Simulation summary

| formula | case | functional | remark | net Si growth per cycle (400 °C) [atoms/nm²] | net Ti growth per cycle (400 °C) [atoms/nm²] |
|---|---|---|---|---|---|
| thermal ALD of TiSi2 on Si-terminated C54-TiSi2(111) from Ti(CH3)2Cp2, then SiCl4, then H2 | doses: 10 Pa for 2 s then 100 Pa for 10 s then 100 Pa for 10 s, with 5 s purges | a mean-field microkinetic model on RPBE//rev-vdW-DF2 (worse than guessing on published processes) | this model missed its lab check; the model has no sink for the precursor's carbon, so any that stays limits growth; saturation is unsure, as dense layers rebuild the surface; no growth of TiSi2; that may be false, as this functional puts deposition too far uphill | 0.00 | 0.00 |